Calculated properties

Crystal & Symmetry & Case & Functional & Remark & ΔH$_{f}$ [eV per atom] \\
\hline
Ge$_{2}$Si$_{7}$Sn$_{3}$ & Cm, monoclinic & - & DFT-LDA & doubtful: it includes the strain energy of another functional's geometry & 0.10 \\
CuF$_{6}$Sr & R-3m, rhombohedral & - & WC & doubtful: it includes the strain energy of another functional's geometry & -2.24 \\
Ti6C5O & C2/m & - & mBEEF & doubtful: it includes the strain energy of another functional's geometry & -1.31 \\
CuGaMgPt & F-43m, cubic & - & vdW-DF2 & doubtful: it includes the strain energy of another functional's geometry & -0.34 \\
In$_{4}$Sc$_{4}$SeTe$_{7}$ & R3m, rhombohedral & - & PET-OMAD-S (machine-learned potential) & - & -0.87 \\
Ti5Ru3Ga2 & P3m1 & - & PET-OMat-S (machine-learned potential) & - & -0.22 \\
AuPd$_{2}$Te$_{6}$ & P-31m, trigonal & P-31m-type order, 33% pairs of dissimilar atoms & r2SCAN+SOC & doubtful: it includes the strain energy of another functional's geometry & -0.23 \\
AsIn$_{2}$Sb & F-43m, cubic & - & r2SCAN meta-GGA & - & -0.29 \\
IrRu8 & I4/mmm & - & GAM & - & 0.07 \\
Ba$_{5}$SSe$_{4}$ & Immm, orthorhombic & - & SevenNet-0 (machine-learned potential) & - & -2.11 \\
As$_{2}$Ba$_{4}$O & I4mm, tetragonal & - & DFT-LDA & - & -1.77 \\
CInNbV & P-3m1, trigonal & - & mBEEF & - & -0.43 \\
Ge$_{8}$Si$_{3}$Sn & P3m1, trigonal & - & r2SCAN meta-GGA & doubtful: it includes the strain energy of another functional's geometry & 0.07 \\
AsBaMoO$_{6}$ & P-31m, trigonal & - & OFR2 & doubtful: it includes the strain energy of another functional's geometry & -2.02 \\
AlAsInP & P3m1, trigonal & - & r2SCAN meta-GGA & - & -0.48 \\
Al$_{2}$C$_{3}$Zr$_{2}$ & C2/m, monoclinic & - & DFT (PBEsol) & - & -0.39 \\